{"compound": "an isolated pair of neutral Cl and Cd atoms", "system": "lowest electronic state found, relative to the separate atoms", "method": "scalar-relativistic r2SCAN", "remark": "not checked against measurements", "interaction energy at a separation of 0.25 Å [eV]": 8635.2, "interaction energy at a separation of 0.3 Å [eV]": 5761.7, "interaction energy at a separation of 0.35 Å [eV]": 3963.7, "interaction energy at a separation of 0.4 Å [eV]": 2770.7, "interaction energy at a separation of 0.5 Å [eV]": 1480.0, "interaction energy at a separation of 0.6 Å [eV]": 866.8}
{"compound": "tetragonal (P42/nmc) ZrO2 with Gd on 12.5% of the cation sites and compensating vacancies on 3.12% of the O sites", "system": "stress-free, one quasi-random Zr28Gd4O62 cell", "method": "DFT-LDA", "remark": "the same calculation in r2SCAN+rVV10 missed its lab check; the cell is held, and may deform if free", "average low-frequency dielectric constant at constant strain": 34.3, "smallest eigenvalue of the static εr tensor at zero strain change": 27.3, "second-largest principal static permittivity at constant strain": 36.0, "largest principal static relative permittivity ε^S": 39.7}
{"compound": "stack of fcc iridium (111) topped by C40-phase VSi2 (0001)", "system": "listed from the bottom up, matched at 3:1 surface cells, strained by up to 2%, close-packed rows parallel", "method": "LAK + Landauer transport", "remark": "the same calculation in r2SCAN missed its lab check on sharp joins of pure metals; an idealized interface", "resistance-area product [fΩ m²]": 2.40, "R̄ (incident from bottom Ir) [%]": 87.2, "average reflection probability of electrons arriving from the overlying VSi2 [%]": 31.3, "ballistic Landauer conductance per unit area [×10¹⁵ S/m²]": 0.2472}
{"compound": "ferroelectric orthorhombic ZrO2", "system": "Rh_Zr defect", "method": "DD-RSH-CAM", "q_min (lowest stable charge state) [e]": -3}
{"compound": "TaCl2 + Br⁻ channel of DEA to gaseous TaCl2Br", "method": "r2SCAN-D4//ωB97X-D3(BJ)", "remark": "not checked against measurements; a ground state's spin is unsure", "0 K thermochemical limit for the reaction [eV]": 0.83}
{"compound": "Al-doped polar orthorhombic ZrO2 (Pca2₁) with Al on 6.25% of cation sites and charge-compensating vacancies on 1.56% of O sites", "system": "stress-free, one quasi-random Zr30Al2O63 cell, single domain, axis 1 the long one and 3 along the polarization as counted from fluorite", "method": "r2SCAN meta-GGA", "remark": "not checked against measurements", "elastic modulus C44 [GPa]": 68, "elastic modulus C55 [GPa]": 49, "elastic modulus C66 [GPa]": 87}
{"compound": "zinc-blende SiGe", "system": "(B_Ge–V_Si) defect complex, an ordered alloy, net spin 1 μB at charge 0 and 2 μB at charge -1", "method": "DD-r2SCAN", "remark": "the spin is unsure; such barriers missed their lab check, and real ones can be far lower", "Eb (Marcus), electron capture, q = 0 [eV]": 0.78, "Marcus barrier for hole capture in charge state -1 [eV]": 0.15}
{"compound": "HiPr-amd adsorbed on Ni/Si-terminated NiSi(111)", "system": "HiPr-amd: N,N'-diisopropylacetamidine", "method": "r2SCAN+rVV10//rev-vdW-DF2", "remark": "the same calculation in rev-vdW-DF2 missed its lab check on binding energies", "ΔG of adsorption at 200 °C and a pressure of 10 Pa, harmonic adsorbate model [eV]": -1.02, "ΔG of adsorption at 300 °C and a pressure of 10 Pa, harmonic adsorbate model [eV]": -0.68, "ΔG of adsorption at 400 °C and a pressure of 10 Pa, harmonic adsorbate model [eV]": -0.35}
{"compound": "the reaction MoO2(acac)* → MoO2* + acac* on Mo(321)", "system": "acac: acetylacetonate", "method": "harmonic transition-state theory on rev-vdW-DF2", "remark": "this method missed its lab check on barriers; a lower path, on which other bonds change too, may exist; a much lower path may exist", "log10(kf/s⁻¹) at 200 °C": -5.8, "log10(kf/s⁻¹) at 300 °C": -2.2, "log10(kf/s⁻¹) at 400 °C": 0.3, "log10 of the reverse rate constant in s⁻¹ at 300 °C, per site at unit coverages": -9.2}
{"compound": "organosilicate glass (SiCOH) with two methyl groups to three Si (modelled as Si27C18O45H54)", "system": "reaction Si-CH3 + NH3 → Si-NH2 + CH4 of one molecule with one Si-CH3 bond, at one 1.83 Å bond picked for a low transition state, with the attacked Si bonded to 3 O and 1 C, and the leaving C to 3 H and 1 Si at angles of 110°, 110° and 113° to the bond, before the molecule comes", "method": "r2SCAN+rVV10", "remark": "the glass is a bond-switching model", "net atomic charge on the attacked Si (Bader) [e]": 3.16, "leaving C Bader charge [e]": -0.77}
{"compound": "oxygen interstitial (O_i) in a-In-Ga-Zn-O with In:Ga:Zn = 10:1:1", "system": "at a site where it rests at charge 0 as a peroxide ion, with O bonded to In at 2.12 Å, Ga at 2.15 Å, and O bonded to In at 2.17 Å, In at 2.18 Å, Fermi level at the conduction band minimum, against ½O2", "method": "HSE06 hybrid DFT", "remark": "a learned potential made the glass; not checked against measurements, and a related check on crystals missed; one site in one model", "energy required to form the defect in charge state 0 [eV]": 0.79, "energy required to form the defect in charge state -2 [eV]": -0.46}
{"compound": "two-atom system of uncharged Sb and W in free space", "system": "lowest electronic state found, spin-unrestricted", "method": "scalar-relativistic r2SCAN", "remark": "spin-contaminated, so the true ground state's may differ", "difference between the numbers of majority- and minority-spin electrons at 0.4 Å": 1, "difference between the numbers of majority- and minority-spin electrons at 0.45 Å": 1, "difference between the numbers of majority- and minority-spin electrons at 2.2 Å": 3, "difference between the numbers of majority- and minority-spin electrons at 2.4 Å": 3}
{"compound": "isolated slab of 6 cation layers cut parallel to the (100) plane of β-Ga2O3 (space group C2/m)", "system": "indexed on a 12.2 × 3.0 × 5.8 Å cell, 2×1 cell, with 2 HF taken up on each face per 35 Å² cell", "method": "r2SCAN+rVV10", "remark": "not checked against measurements", "average Bader charge per cation in cation layer 1 from each surface, both sides averaged [e]": 1.98, "average Bader charge per cation in cation layer 2 from each surface, both sides averaged [e]": 1.95, "average Bader charge per cation in cation layer 3 from each surface, both sides averaged [e]": 1.96}
{"compound": "a-InGaZnO (In:Ga:Zn = 5:1:3)", "system": "O atom (of a hydroxyl; neighbours Zn at 2.03 Å (which has 4 O), In at 2.36 Å (6 O), In at 2.39 Å (6 O); H at 0.969 Å; 0.97 Å from the defect) at interstitial H (charge +1; as a hydroxyl; nearest metals Zn at 2.4 Å, In at 2.7 Å, Ga at 2.8 Å, In at 2.8 Å and Zn at 3.0 Å), 1 eV broadening, energy scale calibrated to ZnO's measured peak", "method": "r2SCAN with half a core hole", "remark": "such values missed their lab check; a learned potential made the glass", "O K-edge onset energy (σ = 0.25 Mb) [eV]": 533.43, "intensity-weighted mean energy of the O K-edge absorption (528–548 eV) [eV]": 539.49, "1st peak energy in O K-XANES (of 2 peaks) [eV]": 537.1, "hν at the 2nd of 2 O K-edge absorption maxima [eV]": 539.5}
{"compound": "reaction RuF5* + Si* → RuF4* + SiF* on the Ru(0001) surface", "method": "harmonic transition-state theory on r2SCAN+rVV10//rev-vdW-DF2", "remark": "the same calculation in rev-vdW-DF2 missed its lab check on barriers", "base-10 logarithm of the per-site forward rate constant in s⁻¹ at 200 °C and unit coverages": 6.1, "base-10 logarithm of the per-site forward rate constant in s⁻¹ at 300 °C and unit coverages": 7.3, "base-10 logarithm of the per-site forward rate constant in s⁻¹ at 400 °C and unit coverages": 8.2, "log10 of the reverse rate constant in s⁻¹ at 300 °C, per site at unit coverages": -7.7}
{"compound": "rutile GeO2", "space_group": "P42/mnm", "system": "F on O's site, in its lowest form at each charge", "method": "DD-r2SCAN", "remark": "not checked against measurements", "Ω_rel for q = +1 with EF at the valence-band maximum [Å^3]": 1.6, "relaxation volume ΔV_rel of the +1 charge state, Fermi energy at the conduction band edge [Å^3]": 9.9, "dE_f/dε_∥ ((001) biaxial strain, tension positive, charge state +1, EF = E_VBM) [meV/%]": -33, "rate of change of formation energy with axial tensile strain, stress applied along [100] only, charge +1, electron chemical potential at the valence band maximum [meV/%]": -9}
{"compound": "hydrogen interstitial (H_i) in a-In-Ga-Zn-O with In:Ga:Zn = 2:2:1", "system": "mean over sites", "method": "HSE06 hybrid DFT", "remark": "a learned potential made the glass; not checked against measurements", "lowest single-hop oxygen-to-oxygen proton migration barrier, charge +1 [eV]": 0.68}
{"compound": "amorphous InGaO_x (In/Ga = 3/1)", "system": "O atom (neighbours Ga at 1.81 Å (which has 4 O), In at 2.04 Å (5 O), In at 2.22 Å (6 O); 2.91 Å from the defect) at an O vacancy holding one H (charge -1; as H on metal; the missing O was bonded to 1 In and 2 Ga; nearest metals Ga at 1.8 Å, In at 2.0 Å, Ga at 2.7 Å, Ga at 3.0 Å and Ga at 3.5 Å)", "method": "r2SCAN meta-GGA", "remark": "such values missed their lab check; a learned potential made the glass; it may ionize in a larger cell; metals trap two of the electrons, and in HSE06 such forms are almost never as stable as charge +1", "electric quadrupole coupling constant C_Q of the O-17 nucleus [MHz]": 5.27, "EFG tensor asymmetry": 0.12}
{"compound": "NiCp adsorbed on Al/Ni-terminated NiAl(110) precovered with 0.6 Ni(Cp) per nm²", "system": "1.64 nm² cell", "method": "rev-vdW-DF2", "remark": "this method missed its lab check on clean surfaces", "ΔEf (vs. Ni(s), CH4(g), H2(g)) [eV]": 5.01}
{"compound": "unsupported 8-cation-layer Hf0.5Zr0.5O2 (101) slab cleaved from the tetragonal P42/nmc phase", "system": "indexed on a 3.6 × 3.6 × 5.2 Å cell, Hf and Zr in alternate planes, with 4 × (O replaced by 2 F) on each face per 45 Å² cell", "method": "r2SCAN+rVV10", "remark": "not checked against measurements; the film left that phase as it relaxed, and what it became depends on the search", "cation layer 7 effective coordination number (layers numbered from the higher-vacuum-level side)": 6.6, "cation layer 8 effective coordination number (layers numbered from the higher-vacuum-level side)": 6.3}
{"compound": "hydroxylated monoclinic HfO2(-111) surface with terminal and bridging OH densities of 2.3 and 2.3 nm⁻², respectively", "system": "reaction O-H* + GaEt3 → O-GaEt2* + C2H6 (first ligand exchange), 1.31 nm² cell", "method": "ωB97M-V//r2SCAN+rVV10", "remark": "not checked against measurements", "adsorption energy prior to reaction, negative for binding [eV]": -1.63, "E_rxn at the most stable site found (separated products vs. separated reactants) [eV]": -2.51}
{"compound": "a-InGaZnO (In:Ga:Zn = 1:1:2)", "system": "Zn atom (bonded to 4 O; 3.17 Å from the defect) at an O vacancy holding one H (charge -1; as H on metal; the missing O was bonded to 2 In and 2 Zn; nearest metals Zn at 1.6 Å, In at 1.9 Å, Zn at 2.3 Å, In at 2.8 Å and Zn at 3.5 Å)", "method": "r2SCAN meta-GGA", "remark": "such values missed their lab check; a learned potential made the glass; metals trap two of the electrons, and in HSE06 such forms are almost never as stable as charge +1", "⁶⁷Zn C_Q [MHz]": 32.9, "EFG tensor asymmetry": 0.59}
{"compound": "gaseous B(NCO)3", "system": "name: tris(isocyanato)borane", "method": "r2SCAN-D4//ωB97X-D3(BJ)", "remark": "not checked against measurements", "adiabatic ionization energy [eV]": 10.43, "adiabatic electron affinity [eV]": 0.76, "vertical detachment energy (VDE) of the anion [eV]": 1.55}
{"compound": "the gas-phase dissociative ionization e⁻ + AlFBr2 → AlFBr + Br⁺ + 2 e⁻", "method": "ωB97M-V//ωB97X-D3(BJ)", "remark": "not checked against measurements", "0 K thermochemical limit for the reaction [eV]": 15.92}